Benchmark for K2CO3 (P21/c)

### Formation energy
| source | value | notes |
|---|---|---|
| expt. | -273.93 kcal/mol, or -1.9798 eV/atom | formation enthalpy, monoclinic |
| expt. | -1150.2 kJ/mol, or -1.9868 eV/atom | formation enthalpy, powder, 298.15 K, solution calorimetry |
| expt. | -278.8 kcal/mol, or -2.015 eV/atom | formation enthalpy |
| r²SCAN | -1.914 eV/atom | calculated |
| r²SCANh | -1.918 eV/atom | calculated |
| r²SCAN+rVV10 | -1.955 eV/atom | calculated |

### Density
| source | value | notes |
|---|---|---|
| expt. | 2.4 g/cm³ | - |
| expt. | 2.428 g/cm³ | monoclinic, 292 K |
| expt. | 2.43 g/cm³ | monoclinic, given as specific gravity |
| r²SCANh | 2.48 g/cm³ | calculated |
| r²SCAN+rVV10 | 2.55 g/cm³ | calculated |
| r²SCAN | 2.47 g/cm³ | calculated |

### Static dielectric constant
| source | value | notes |
|---|---|---|
| expt. | 5.6 | 289 K |
| expt. | 4.96 | 291 K, at 200 kHz |
| expt. | 5 | at 166 kHz |
| expt. | 5.62 | at about 25 MHz |
| r²SCAN | 6.17 | calculated |